With r2SCAN, we obtain for the La<sub>2</sub>OSe<sub>2</sub> (100) surface [Cmc2<sub>1</sub>] (6.2 Å thick film) an electron affinity of 2.33 eV.
Calculations on the NbCuSe<sub>2</sub> (11-20) surface [P6<sub>3</sub>mc] (8.8 Å thick film) with BEEF-vdW (remark: doubtful: it includes the strain energy of another functional's geometry) yield a surface energy σ of 0.94 J m⁻².
Calculations on the CoPtCuAl<sub>5</sub> (110) surface [P4mm] (10.0 Å thick film) with HSE12s yield a calculated bandgap of 0.00 eV.
With HSE06, we obtain for IrPt<sub>4</sub>Ni<sub>5</sub> [P4/mmm] a total magnetic moment per atom of 0.77 μB/atom.
Calculations on Ti<sub>3</sub>TaC<sub>2</sub> [P6<sub>3</sub>/mmc] with r2SCAN yield a length of lattice vector a of 3.024 Å and a c lattice constant of 19.64 Å.
Calculations on the (100) surface of LaGe [Cmcm] (4.5 Å film) with r2SCAN yield an average nearest-neighbor distance ⟨d<sub>NN</sub>⟩ of 2.758 Å, a height difference between the highest and lowest nuclei in the film of 3.516 Å and a minimum interatomic distance of 2.513 Å.
Calculations on the CuBiO<sub>2</sub> (010) surface [C2/m] (7.2 Å thick film) with HISS yield an ionisation energy of 5.78 eV.
Calculations on the Sc<sub>4</sub>RhCu<sub>2</sub>Ga (10-10) surface [R-3m] (4.0 Å thick film) with r2SCAN+D3(BJ) yield a work function of 3.25 eV.
Calculations on an arsenic-on-phosphorus substitution (next to 1 B) in GaAlBP<sub>3</sub> [P3m1] (substitution level 1/27) with HSE06 yield a calculated widest gap in the density of states around E<sub>F</sub> of 1.671 eV and a calculated energy of the lowest unoccupied state relative to the highest occupied state of 1.671 eV.
Calculations on the Co<sub>3</sub>Ni (100) surface [Pmmn] (7.9 Å thick film) with PBEsol yield a surface energy σ of 2.56 J m⁻².
With optB88-vdW, we obtain for Pt substituting for Si in 3C-SiC [F-43m] (1 in 16) (remark: doubtful: it includes the strain energy of another functional's geometry) an energy of substitution of 5.07 eV.
With PBEsol+SOC, we obtain for L12 Ni<sub>3</sub>Ge a N(E) within ~0.4 eV of E<sub>F</sub> of 0.695 states/eV per atom.